crystal & symmetry & theory & result \\
\hline
VAsO$_2$Br & P2$_1$/m, #11 & r²SCAN+U & E$_{hull}$ 241 meV/atom; volumetric mass density 4.81 g/cc \\
Fr$_2$IF & P4/nmm, #129 & r²SCAN+rVV10 & m$_e$* 0.34 m0 \\